Calculated properties

Compound, Symmetry, System, Method, Remark, Result
ordered In₀.₇₅Al₀.₂₅As₀.₅Sb₀.₅, "P4̄m2, no. 115", "+3.6% uniaxial strain along [100], other dimensions held", MACE-MPA-0+D3(BJ) (machine-learned potential), -, ΔE vs. the undeformed cell 10.27 meV per atom; uniaxial stress σ (positive in tension) 3.010 GPa
M'-yttrium orthotantalate, -, +2.4% shear strain between [100] and [010], BEEF-vdW, -, ΔE vs. the undeformed cell 1.418 meV per atom; tangential stress 1.483 GPa
rubidium gallium hafnium oxide (RbGaHf₂O₆), "P4/mmm, no. 123", "+4.5% biaxial strain in the (110) plane, other dimensions held", DFT-r2SCAN, doubtful: two programs disagree under PBEsol, ΔE vs. the undeformed cell 60.40 meV per atom
Zr₂SnSSe₅, "Cm, no. 8", +0.8% biaxial strain in the (001) plane, r²SCAN+D3(BJ), -, ΔE vs. the undeformed cell 1.231 meV per atom; average in-plane stress (σxx + σyy)/2 (tensile > 0) 0.999 GPa